Simulation summary

- monoclinic zirconium oxide [#14], substitutional vanadium on the Zr site: DFT-HSE06 (remark: this method missed its lab check) most positive stable charge 1 e, lowest value of q among the stable charge states -2 e
- alpha-germanium monotelluride, point defect C$_{\mathrm{Te}}$: DFT-HSE06 (remark: a further charge may be stable; this method missed its lab check) most positive stable charge 0.00 e, lowest value of q among the stable charge states -2 e
- indium(III) phosphide, point defect Ge$_{\mathrm{P}}$: DD-RSH-CAM (remark: a charge may not be stable; this method missed its lab check) most positive stable charge 1 e
- anosovite-type tantalum(V) nitride, point defect P$_{\mathrm{N}}$, site 8f (4 × Ta, mean bond length 2.12 Å): DFT-HSE06 (remark: a further charge may be stable) most positive stable charge 6 e, lowest value of q among the stable charge states 0.00 e
- anatase (titania), point defect Cu$_{\mathrm{i}}$: DD-RSH-CAM (remark: a further charge may be stable; a lower state may be missing; this method missed its lab check) most positive stable charge 3 e, lowest value of q among the stable charge states 0.00 e
- wurtzite InN [P63mc], Fe on In's site: r2SCAN with HSE06 band edges (remark: a charge may not be stable; this method missed its lab check) most positive stable charge 3 e
- tetragonal barium titanium oxide, point defect Rh$_{\mathrm{Ti}}$: DFT-HSE06 (remark: the perfect host is probably unstable at 0 K; a charge may not be stable; the carriers may be the host's own) most positive stable charge 3 e
- Sb on Mo's site in free-standing monolayer 2H-MoSe2: DFT-HSE06 stable charge state, max. 1 e, smallest stable q (signed) -1 e
- zinc-blende GaAs [F-43m], Zn on Ga's site: r2SCAN with HSE06 band edges (remark: this method missed its lab check) most positive stable charge 0.00 e, lowest value of q among the stable charge states -1 e
- bixbyite indium sesquioxide [#206], point defect Pb$_{\mathrm{In}}$, 24d site, 6-fold O coordination, mean distance 2.19 Å: r2SCAN with HSE06 band edges (remark: a further charge may be stable; this method missed its lab check) most positive stable charge 1 e, lowest value of q among the stable charge states 0.00 e
- monoclinic hafnium dioxide [#14], point defect Au$_{\mathrm{Hf}}$: DFT-HSE06 most positive stable charge 1 e, lowest value of q among the stable charge states -3 e
- 2H-MoS2 [P63/mmc], Bi on Mo's site: r2SCAN+rVV10 with HSE06 band edges (remark: a charge may not be stable; this method missed its lab check) most positive stable charge 1 e, lowest value of q among the stable charge states -3 e
- bixbyite scandium(III) oxide, point defect S$_{\mathrm{O}}$: DFT-HSE06 (remark: a further charge may be stable) most positive stable charge 6 e, lowest value of q among the stable charge states 0.00 e
- indium gallium zinc oxide [#160], point defect Si$_{\mathrm{Ga}}$: r2SCAN with HSE06 band edges (remark: a further charge may be stable; this method missed its lab check) most positive stable charge 1 e, lowest value of q among the stable charge states 0.00 e
- B-niobia [#15], point defect Ca$_{\mathrm{Nb}}$: r2SCAN with HSE06 band edges (remark: a further charge may be stable) most positive stable charge -1 e, lowest value of q among the stable charge states -3 e
- diamond cubic Si [Fd-3m], Be on Si's site: r2SCAN with HSE06 band edges (remark: a further charge may be stable) most positive stable charge 0.00 e, lowest value of q among the stable charge states -2 e
- YAG (yttrium aluminum garnet) [#230], point defect Zr$_{\mathrm{Al}}$, at the 16a Wyckoff position with 6 O nearest neighbours, average distance 1.92 Å: DFT-HSE06 (remark: a lower state may be missing; a further charge may be stable; this method missed its lab check) most positive stable charge 1 e
- rhombohedral LN [#161], point defect Ta$_{\mathrm{i}}$: r2SCAN with HSE06 band edges (remark: a lower state may be missing; the guest may have taken a host atom's site; a further charge may be stable) most positive stable charge 5 e
- arsenic(III) selenide [#12], point defect Na$_{\mathrm{As}}$, at the 4i position with 3 Se nearest neighbours at 2.47 Å on average: DD-RSH-CAM (remark: a further charge may be stable; this method missed its lab check) most positive stable charge 0.00 e, lowest value of q among the stable charge states -2 e
- fluorite calcium fluoride, point defect Al$_{\mathrm{Ca}}$: DD-RSH-CAM (remark: this method missed its lab check) most positive stable charge 1 e, lowest value of q among the stable charge states -1 e
- germanium, point defect Al$_{\mathrm{i}}$: DFT-HSE06 (remark: a lower state may be missing; this method missed its lab check) most positive stable charge 1 e, lowest value of q among the stable charge states 0.00 e
- zinc-blende GeSi [#216], point defect Se$_{\mathrm{Ge}}$: r2SCAN with HSE06 band edges (remark: a further charge may be stable) most positive stable charge 2 e, lowest value of q among the stable charge states 0.00 e
- HZO [#65], point defect Ta$_{\mathrm{i}}$: DFT-HSE06 (remark: a lower state may be missing; a further charge may be stable; this method missed its lab check) most positive stable charge 5 e
- zinc-blende AlAs [F-43m], interstitial Ta: DD-RSH-CAM (remark: a lower state may be missing; this method missed its lab check) most positive stable charge 2 e